[r²SCAN] NdNiAl4Ge2 in R-3m: bulk modulus = 92 GPa
[r²SCAN] PaUTi in P6/mmm: formation energy = -0.02 eV per atom
[HSE06] TeSeO4 in P2_1: calculated least direct gap = 4.43 eV
[r²SCAN] titanite-type CaAlSiO4F: net magnetic moment = 0.00 μB per atom
[Meep, on r²SCAN] BaMgSi in P4/nmm: wire-grid extinction ratio at 193 nm = 6.5 dB, wire-grid transmittance at 193 nm = 24 %
[HSE06] TlSr2LaHf2Zr2O12 in P1, temperature: 300: lattice thermal conductivity along c at 300 K by the Boltzmann equation in HSE06 = 2.22 W/(m K)
[r²SCAN+rVV10] rock-salt indium monotelluride, (210) slab: surface energy = 0.45 J/m²
[r²SCAN+rVV10, harmonic] Sn3IrF3 in R-3c, element: Sn: lowest optical phonon at Γ (negative if imaginary) by r2SCAN = -76 cm⁻¹, highest phonon at Γ without the LO shift by r2SCAN = 264 cm⁻¹, lowest phonon among the waves that double the cell (negative if imaginary) by r2SCAN = -54 cm⁻¹, most imaginary phonon (negative, or 0 if there is none) by r2SCAN = -76 cm⁻¹, top of the phonon spectrum by r2SCAN = 322 cm⁻¹
[G0W0 with spin-orbit coupling] Li2Cd3GeTe3Se2S in Cm: calculated band gap = 1.92 eV
[r²SCAN] Ga3Al in Pm-3m: spin polarisation of the current, negative for the minority spin = 0.00 %, lowest plasma frequency of any direction = 12.13 eV, highest plasma frequency of any direction = 12.13 eV, resistivity times mean free path = 5.7 10⁻¹⁶ Ω m², resistivity times mean free path, along the best axis = 5.7 10⁻¹⁶ Ω m², resistivity times mean free path, along the worst axis = 5.7 10⁻¹⁶ Ω m²
[PBEsol] Mo3Si4 in I4/mmm: density = 7.00 g/cm³, energy above competing phases = 26 meV/atom, states at Fermi level = 0.24 per eV per atom
[r²SCAN] LiAl2O4H in R-3m: electronic permittivity = 2.88, lowest optical vibration at Γ = -38 cm⁻¹, highest vibration at Γ, with the longitudinal shift = 2006 cm⁻¹